First-principles data

Ti(CH3CH(CH3)O)(NH3) adsorbed on the N/Ti-terminated TiN(100) surface by rev-vdW-DF2 -> d_Ti–N of the adsorbed species 2.21 Å